First-principles data

crystal & symmetry & theory & formation energy per atom [eV atom⁻¹] \\
\hline
ScAgLa2Te5 & Cmc21, No. 36 & r²SCAN+rVV10 & -1.45 \\
SnSr2SbAs & P21/m, No. 11 & r²SCAN+rVV10 & -0.95 \\
GaCo3 & Pmmn, No. 59 & DFT (r2SCAN) & -0.04 \\
Cu2Y2Si & C2/c, No. 15 & DFT (r2SCAN) & -0.45 \\
KHI & R3m & r²SCAN+rVV10 & -1.12 \\
In2Pd5Ba & Immm, No. 71 & DFT (r2SCAN) & -0.52 \\
Ti5Si3N & P63/mcm, No. 193 & DFT (r2SCAN) & -1.10 \\
TiNb3V & P21/m & DFT (r2SCAN) & 0.03 \\
C3H14F5N & P-1 & r²SCAN+rVV10 & -0.88 \\
BeTlNaCl4 & P21/m, No. 11 & r²SCAN+rVV10 & -1.72 \\
PaCa2K3Te6 & C2/m, No. 12 & r²SCAN+rVV10 & -1.49 \\
KUBS4 & P21/m & DFT (r2SCAN) & -1.36 \\
PuTl3Cl6 & P21/c, No. 14 & r²SCAN+rVV10 & -1.72 \\
Y2MgNi3Ge4 & P-4m2 & DFT (r2SCAN) & -0.66 \\
Co2TeSe3 & C2/m, No. 12 & r²SCAN+rVV10 & -0.27 \\
GaIn5Ag & C2/c, No. 15 & DFT (r2SCAN) & 0.03 \\